With DFT-PBE, we obtain for Heusler Zn2CuAu in Fm-3m a density of states within about 0.2 eV of the Fermi energy of 0.245 states/eV per atom and a ⟨v_F⟩ of 13.63 10⁵ m/s.